Computed values

NdGaTe₂ (space group P2₁/m, No. 11) / r2SCAN+rVV10 / modulus of rigidity 36 GPa / Young's modulus (Y) 89 GPa
Rh₂Pt₅ (space group C2/m, No. 12), (31-1) surface plane / r2SCAN / E_surf 1.80 J m-2
HfTaAlC (space group P-6m2, No. 187), (10-10) surface plane / r2SCAN / E_surf 2.09 J m-2
Ba₂ThZrO₆ (space group C2/m, No. 12) / r2SCAN / modulus of rigidity 55 GPa / Young's modulus (Y) 146 GPa